Computed values

## InGaAlAs3 (space group Imm2)
PET-OMAD-S+D3(BJ) (machine-learned potential) results
shear modulus (Hill average): 30.35 GPa
Young's modulus (Hill average): 78.99 GPa
Poisson's ratio (Hill average): 0.301
Vickers hardness (empirical estimate): 4.583 GPa
longitudinal speed of sound in a polycrystal: 4.585 km/s
transverse speed of sound in a polycrystal: 2.445 km/s